monoclinic ZrO2 in No. 14, La–N defect pair (La_{Zr}–N_{O}), charge +3, spin 1/2, on the O site with 3 Zr at a mean 2.09 Å, about C1 symmetry, nucleus: Zr with 7 O at 2.04 to 2.31 Å, 3.08 Å from the atom with the most spin
functional: PBEsol on HSE06 geometries
⁹¹Zr quadrupole coupling constant C_Q: -35.0 MHz
spin density integrated over the atom's Voronoi cell: 0.014 electrons